2×1-reconstructed (100) face of silicon with one hydrogen atom chemisorbed on every dimer atom, band of the symmetric Si-C stretch of CH3 bonded to Si (one mode per cell) at the reacting site after the step Si-H* + SiMe3(NMe2) → Si-SiMe3* + HNMe2, 1.2 nm² cell
functional: r²SCAN+rVV10
remark: the product may have lower forms
harmonic frequency: 626 cm-1
vibrational wavenumber in the harmonic approximation with hydrogen exchanged for deuterium: 561 cm-1

low-cristobalite SiO$_2$(101) (single-silanol coverage: 4.9 nm⁻²), band of the Si-O stretch of OH bonded to Si (mixed with the motion of the slab's own bonds; the lower in wavenumber of 2 such; one mode per cell) at the reacting site after the step O-H* + HfCl4 → O-HfCl3* + HCl, 1.6 nm² cell
functional: r²SCAN+rVV10
remark: such values missed their lab check in r2SCAN+rVV10; the product may have lower forms
harmonic frequency: 928 cm-1
vibrational wavenumber in the harmonic approximation with hydrogen exchanged for deuterium: 908 cm-1